{"formula": "Cd5Te4S", "sg": "P3m1", "xc": "HSE06, with r²SCAN's spin-orbit correction", "theoretical absorber band gap in the cell [eV]": 0.79}